First-principles data

According to HSE06, the tetragonal Pt4GaSn (101) surface in P4/mmm, no. 123 (d_slab = 10.2 Å) has a theoretical band gap of 0.00 eV. According to HSE06, the hexagonal KCuTe (11-20) surface in P6_3/mmc, no. 194 (d_slab = 11.0 Å) has a theoretical band gap of 2.19 eV. At the HSE06 level, the tetragonal Fr2VOF5 (100) surface in I4mm, no. 107 (d_slab = 12.7 Å) shows a theoretical band gap of 4.73 eV. At the evGW@r2SCAN level, K2HfH4F2 in Amm2 shows a theoretical band gap of 7.01 eV. At the r2SCAN+rVV10 level, the (110) surface of La5NS4 in I4/mmm (5.7 Å film) shows a theoretical band gap of 0.00 eV. At the HSEsol level, the monoclinic CdGePAs (010) surface in Cc, no. 9 (d_slab = 8.2 Å) shows a theoretical band gap of 1.33 eV. At the HSE06 level, the B19 MoRh (001) surface (d_slab = 4.8 Å) shows a theoretical band gap of 0.00 eV. As measured, bulk MoRh (phase not stated) has a band gap of 0 eV (a metal, no gap). At the rVV10 level, a sheet of TaMn2S6 in C2/m (1 layer) shows a theoretical band gap of 0.00 eV. According to optB86b-vdW, the trigonal La3P2S (11-20) surface in P-3m1, no. 164 (d_slab = 10.5 Å) has a theoretical band gap of 0.00 eV. At the HSE06 level, the trigonal Ag2Cr2TiSe6 (10-10) surface in P-31m, no. 162 (d_slab = 10.8 Å) (remark: doubtful) shows a theoretical band gap of 0.74 eV. According to r2SCAN+SOC, the tetragonal PdAuSn (110) surface in I4mm, no. 107 (d_slab = 7.5 Å) has a theoretical band gap of 0.00 eV. At the SG4 level, the cubic NiAlGe (110) surface in F-43m, no. 216 (d_slab = 5.9 Å) shows a theoretical band gap of 0.00 eV. According to LDA, the (010) surface of CdS in Pmmn (6.4 Å film) has a theoretical band gap of 1.57 eV. In the lab, bulk CdS (phase not stated) shows a band gap of 2.42 eV (direct, bulk). According to HSE06, the orthorhombic Sr2ZnPAs (100) surface in Cmc2_1, no. 36 (d_slab = 4.2 Å) has a theoretical band gap of 0.85 eV. At the r²SCAN level, the (100) surface of MnNi3 in I4/mmm (8.8 Å film) shows a theoretical band gap of 0.00 eV. As measured, bulk MnNi3 (ordered fcc, Pm-3m) has a band gap of 0 eV (metallic, no gap). According to HSE06, monoclinic Ba2Y2O5 in C2/m, no. 12 has a theoretical band gap of 4.38 eV. At the GW (G0W0 from r2SCAN) level, Sr2CaAsPO8 in R3m shows a theoretical band gap of 7.64 eV. At the PBEsol level, the rhombohedral SrNiGe2 (11-20) surface in R-3m, no. 166 (d_slab = 4.0 Å) shows a theoretical band gap of 0.00 eV. According to rev-vdW-DF2, tetragonal Sc2Ge in P4/nmm, no. 129 has a theoretical band gap of 0.00 eV. At the HSE06+D3(BJ) level, an isolated sheet of monoclinic Ca2HgBr6 in C2/m, no. 12 (4 ML) shows a theoretical band gap of 3.14 eV. At the PBEsol level, hexagonal Ti6InSb2 in P-62m, no. 189 shows a theoretical band gap of 0.00 eV. At the HSE06 level, monoclinic CuAgZnSiSe2Te2 in C2, no. 5 shows a theoretical band gap of 0.92 eV. At the r²SCAN level, a (100)-oriented film of RhCo2Pt (approx. thickness 7 Å, Al instead of the outermost Co) shows a theoretical band gap of 0.00 eV. According to optPBE-vdW, monoclinic CrMnSe4 in P2/m, no. 10 has a theoretical band gap of 0.00 eV. According to BEEF-vdW, an isolated sheet of monoclinic NbW2S4Te2 in Cm, no. 8 (2 ML) has a theoretical band gap of 0.00 eV. At the HSE06 level, tetragonal CaAu2In2 in I4/mmm, no. 139 shows a theoretical band gap of 0.00 eV. At the optB88-vdW level, the trigonal FeCo8Ni3 (10-10) surface in P-31m, no. 162 (d_slab = 7.4 Å) shows a theoretical band gap of 0.00 eV. According to r²SCAN, the monoclinic Mg3Y4Ru2 (110) surface in P2/m, no. 10 (d_slab = 10.2 Å) has a theoretical band gap of 0.00 eV. At the HISS level, the monoclinic RbCl2F (010) surface in Cm, no. 8 (d_slab = 9.2 Å) shows a theoretical band gap of 5.13 eV. According to HSE06, the (110) surface of ScAgZnAl in F-43m (4.5 Å film) has a theoretical band gap of 0.00 eV. At the HSE06 level, rhombohedral Ir3Rh3Pt in R-3, no. 148 shows a theoretical band gap of 0.00 eV. According to PBEsol, the cubic Co8N (111) surface in Fm-3m, no. 225 (d_slab = 8.2 Å) has a theoretical band gap of 0.00 eV.